Simulation summary

crystal; space group; case; theory; density of states within about 0.2 eV of the Fermi level [states/eV per atom]
AlAgRuTi; I4̄m2, #119; (100) slab, film 7.5 angstroms in thickness; r²SCAN; 0.509